Simulation summary

the second transition state in the aqueous cleavage of the Si-O bond of Si(OH)F2-OSiH3 (a cluster model of SiO2) by water (helped by HF), 3 further explicit waters, etchant at 1 mol/L, associative path; at this point: 3 H transfers / ωB97M-V/SMD//B3LYP-D4 / Si-O Wiberg bond order (bond to the leaving group): 0.69 / intrinsic atomic orbital charge on the central Si: 1.97 e / intrinsic atomic orbital charge on the leaving O: -1.03 e
first transition state in the aqueous cleavage of the Si-O bond of Si(OH)-O at a bridgehead of the cage Si(OSiH2O)3SiH (a cluster model of SiO2) by OH⁻, 3 further explicit waters, etchant at 1 mol/L, associative path; at this point: Si-O forms and 2 H transfers / ωB97M-V/SMD//B3LYP-D4 / Si-O Wiberg bond order (bond to the leaving group): 0.60 / intrinsic atomic orbital charge on the central Si: 1.87 e / intrinsic atomic orbital charge on the leaving O: -1.02 e / Si-O Wiberg bond order (forming bond): 0.26
the first transition state in the aqueous cleavage of the Si-O bond of Si(OSiH3)3-OH (a cluster model of SiO2) by NH3, 3 further explicit waters, etchant at 1 mol/L, associative path; at this point: Si-N forms / ωB97M-V/SMD//B3LYP-D4 / Si-O Wiberg bond order (bond to the leaving group): 0.76 / intrinsic atomic orbital charge on the central Si: 1.90 e / intrinsic atomic orbital charge on the leaving O: -0.89 e / Si-N Wiberg bond order (forming bond): 0.15
SiF3-OSiH3 cluster model of SiO2 at the second transition state of Si–O cleavage by H3PO4(aq) with H3O⁺(aq), 3 further explicit waters, etchant at 1 mol/L, its parts already together, associative path; at this point: H transfer / ωB97M-V/SMD//B3LYP-D4 / Si-O Wiberg bond order (bond to the leaving group): 0.49 / intrinsic atomic orbital charge on the central Si: 2.04 e / intrinsic atomic orbital charge on the leaving O: -0.91 e
the second intermediate in the aqueous cleavage of the Si-O bond of Si(OH)F2-OSiH3 (a cluster model of SiO2) by HF2⁻, 2 further explicit waters, etchant at 1 mol/L, associative path; at this point: adduct / ωB97M-V/SMD//B3LYP-D4 / Si-O Wiberg bond order (bond to the leaving group): 0.55 / intrinsic atomic orbital charge on the central Si: 1.98 e / intrinsic atomic orbital charge on the leaving O: -1.02 e
TS1 for Si-O cleavage of Si(OSiH3)2(OH)-OSiH3 (SiO2 cluster model) by aqueous F⁻, 3 further explicit waters, etchant at 1 mol/L, associative path; at this point: Si-F forms / ωB97M-V/SMD//B3LYP-D4 / Si-O Wiberg bond order (bond to the leaving group): 0.69 / intrinsic atomic orbital charge on the central Si: 1.90 e / intrinsic atomic orbital charge on the leaving O: -1.01 e / Si-F Wiberg bond order (forming bond): 0.24
second transition state in the aqueous cleavage of the Si-O bond of Si(OSiH3)(OH)2-OSiH3 (a cluster model of SiO2) by F⁻ with NH4⁺, 3 further explicit waters, etchant at 1 mol/L, its parts already together, associative path; at this point: Si-O breaks / ωB97M-V/SMD//B3LYP-D4 / Si-O Wiberg bond order (bond to the leaving group): 0.21 / intrinsic atomic orbital charge on the central Si: 1.94 e / intrinsic atomic orbital charge on the leaving O: -1.04 e
the third intermediate in the aqueous cleavage of the Si-O bond of SiF3-OSi(CH3)3 (a cluster model of a silylated oxide or low-k film) by H3PO4, 3 further explicit waters, etchant at 1 mol/L, associative path; at this point: adduct / ωB97M-V/SMD//B3LYP-D4 / Si-O Wiberg bond order (bond to the leaving group): 0.44 / intrinsic atomic orbital charge on the central Si: 1.96 e / intrinsic atomic orbital charge on the leaving O: -0.82 e